DFT results

## NbNiSn in P6₃/mmc
DFT (r2SCAN) results
bulk resistivity times mean free path along the axis where the product is largest: 24.4 ×10⁻¹⁶ Ω m²

## Y₃Ru₈B₆ in Fmmm
DFT (r2SCAN) results
bulk resistivity times mean free path along the axis where the product is largest: 17.8 ×10⁻¹⁶ Ω m²
current spin polarization: 5 %

## Mn₂AlC in R3m
DFT (r2SCAN) results
bulk resistivity times mean free path along the axis where the product is largest: 23.3 ×10⁻¹⁶ Ω m²

## Fe₂Ni in Cmcm
DFT (r2SCAN) results
bulk resistivity times mean free path along the axis where the product is largest: 10.6 ×10⁻¹⁶ Ω m²
current spin polarization: 76 %